Computed values

amorphous InGaZnO4 (cooled at 270 K/ps), O atom (bonded to 1 Ga and 2 Zn; to 1 In, 1 Ga and 1 Zn without the defect; 1.55 Å from the defect) at interstitial H (charge -1; as a hydroxyl; nearest metals Ga at 2.5 Å, Zn at 2.6 Å, Zn at 2.7 Å, In at 2.7 Å and Zn at 2.8 Å)
functional: r²SCAN
remark: not checked against measurements; a learned potential made the glass; it may ionize in a larger cell; metals trap two of the electrons, and in HSE06 such forms are almost never as stable as charge +1; includes a lasting rearrangement of the glass; without the cell's charged background, about 0.2 eV higher per unit of positive charge; with the core hole its sign may differ
initial-state O 1s binding energy relative to the average for oxygen in the defect-free film: -0.45 eV
ΔEB(O 1s, initial state) with respect to the same site in the defect-free cell: 0.07 eV